Computed values

r²SCAN run on hexagonal Nb3AsS3 (P63/m, No. 176) finished: bulk modulus = 93 GPa
r²SCAN run on orthorhombic WTaRu2O8 (Imm2, No. 44) finished: density = 8.72 g/cm³, energy above competing phases = 55 meV/atom, cohesive energy = 6.26 eV/atom, states at Fermi level = 0.29 per eV per atom